First-principles data

Ti2CoNi2Si4 (space group P-3m1) was studied in DFT (LDA), where its density of states within about 0.2 eV of the Fermi energy equals 0.596 states/eV per atom.